crystal; case; theory; remark; result
Si0.5Ge0.5(100)-(2×1) with one Cl on each dimer atom, after exchanging 4.9 Cl per nm² for F; reaction Cl(surface) + HF(g) → F(surface) + HCl(g), surface unit cell of 1.23 nm²; RPA@PBEsol//r²SCAN+rVV10; "r2SCAN+rVV10 missed its lab check on metals; a rebuilt layer, which a real surface needn't reach; one random arrangement of the alloy"; mean ΔE_rxn from zero up to this coverage -0.05 eV
N-covered NiAl(110) at a coverage of 4.3 N atoms/nm², starting from the clean surface; reaction 1/2 N2(g) → N(surface), surface unit cell of 0.92 nm²; r²SCAN+rVV10; "this method missed its lab check; a rebuilt layer, which a real surface needn't reach"; "mean ΔE_rxn from zero up to this coverage -0.33 eV; average reaction energy from 1.1 per nm² to this coverage -0.26 eV"
Cu(110) slab, initially bare, with H surface coverage of 8.4 atoms per square nanometre; reaction 1/2 H2(g) → H(surface), surface unit cell of 0.72 nm²; rev-vdW-DF2//r²SCAN+rVV10; r2SCAN+rVV10 missed its lab check; "mean ΔE_rxn from zero up to this coverage -0.16 eV; average reaction energy from 5.6 per nm² to this coverage -0.17 eV"
O-substituted monolayer MoS2 (0.7 S replaced per nm², 2 O per replaced S); reaction S(surface) + 2 H2O(g) → 2 O(surface) + H2S(g) + H2(g), surface unit cell of 1.40 nm²; RPBE//r²SCAN+rVV10; not checked against measurements; mean ΔE_rxn from zero up to this coverage 3.00 eV
initially bare Pd(111), after adsorbing 3.8 H per nm²; reaction H(g) → H(surface), 0.79 nm² cell; RPBE//r²SCAN+rVV10; "r2SCAN+rVV10 missed its lab check; its electronic state is in doubt; r2SCAN+rVV10's magnetism here may be an artefact"; mean ΔE_rxn from zero up to this coverage -2.65 eV
Si(100)-(2×1) with mixed OH/H termination (one OH and one H on every dimer, all OH on a common side of the row) in which 0.8 OH/nm² have been swapped for F; reaction OH(surface) + HF(g) → F(surface) + H2O(g), surface unit cell of 1.18 nm²; HSE06//r²SCAN+rVV10; r2SCAN+rVV10 missed its lab check on metals; mean ΔE_rxn from zero up to this coverage -0.35 eV
F-covered GaN(10-10) at a coverage of 6.1 F atoms/nm², starting from the clean surface; reaction F(g) → F(surface), surface unit cell of 0.99 nm²; RPBE//r²SCAN+rVV10; "not checked against measurements; a rebuilt layer, which a real surface needn't reach"; mean ΔE_rxn from zero up to this coverage -3.89 eV
restructured clean m-HfO2(001) after substituting 2 Br for each of 0.9 O atoms per nm²; reaction O(surface) + 2 HBr(g) → 2 Br(surface) + H2O(g), surface unit cell of 1.05 nm²; RPBE//r²SCAN+rVV10; not checked against measurements; mean ΔE_rxn from zero up to this coverage -2.03 eV
a-SiO2 (free OH termination) + 5.5 HCl(ads)/nm² in a rearranged geometry; reaction HCl(g) → HCl(surface, split or whole), surface unit cell of 1.45 nm²; r²SCAN+rVV10; "not checked against measurements; a rebuilt layer, which a real surface needn't reach; its edge-sharing tetrahedra may be unusually reactive; one patch of a glass that a learned potential made"; "mean ΔE_rxn from zero up to this coverage -0.78 eV; average reaction energy from 4.1 per nm² to this coverage -0.49 eV"
La2O3 (0001) facet (hexagonal phase, hydroxylated with OH, rearranged) with F in place of OH at an areal density of 2.5 nm⁻²; reaction OH(surface) + 1/2 F2(g) → F(surface) + 1/2 O2(g) + 1/2 H2(g), surface unit cell of 1.20 nm²; rev-vdW-DF2//r²SCAN+rVV10; not checked against measurements; mean ΔE_rxn from zero up to this coverage -1.16 eV
β-Si3N4(0001) with 6.0 NH2 per nm² and 6.0 NH per nm², after exchanging 4.0 NH2 per nm² for Br; reaction NH2(surface) + HBr(g) → Br(surface) + NH3(g), surface unit cell of 1.50 nm²; rev-vdW-DF2//r²SCAN+rVV10; not checked against measurements; "mean ΔE_rxn from zero up to this coverage -0.34 eV; average reaction energy from 2.0 per nm² to this coverage -0.27 eV"
fluorine-covered MgO(111) starting from 13.1 bridge-bonded F per nm², after 6.6 substitutions per nm² of one O by 2 F; reaction O(surface) + 2 HF(g) → 2 F(surface) + H2O(g), surface unit cell of 0.92 nm²; r²SCAN+rVV10; "not checked against measurements; a rebuilt layer, which a real surface needn't reach"; "mean ΔE_rxn from zero up to this coverage -1.71 eV; average reaction energy from 4.4 per nm² to this coverage -1.97 eV"
Cl-covered AlN(10-10) at a coverage of 6.5 Cl atoms/nm², starting from the clean surface; reaction HCl(g) → Cl(surface) + 1/2 H2(g), surface unit cell of 0.93 nm²; rev-vdW-DF2//r²SCAN+rVV10; "not checked against measurements; a rebuilt layer, which a real surface needn't reach"; mean ΔE_rxn from zero up to this coverage -1.29 eV
initially bare a-Al2O3 with 14.4 HCl adsorbed per nm²; reaction HCl(g) → HCl(surface, split or whole), surface unit cell of 1.11 nm²; RPBE//r²SCAN+rVV10; "not checked against measurements; a rebuilt layer, which a real surface needn't reach; one patch of a glass that a learned potential made"; "mean ΔE_rxn from zero up to this coverage -0.43 eV; average reaction energy from 9.9 per nm² to this coverage 0.02 eV"
hydroxylated monoclinic ZrO2(-111) surface bearing 4.5 bridging OH/nm², after 3.0 OH/nm² were substituted by Br; reaction OH(surface) + 1/2 Br2(g) → Br(surface) + 1/2 O2(g) + 1/2 H2(g), surface unit cell of 1.33 nm²; HSE06//r²SCAN+rVV10; not checked against measurements; mean ΔE_rxn from zero up to this coverage 1.53 eV
Au(100) slab, initially bare, with Br surface coverage of 0.7 atoms per square nanometre; reaction Br(g) → Br(surface), surface unit cell of 1.34 nm²; RPBE//r²SCAN+rVV10; r2SCAN+rVV10 missed its lab check; mean ΔE_rxn from zero up to this coverage -1.93 eV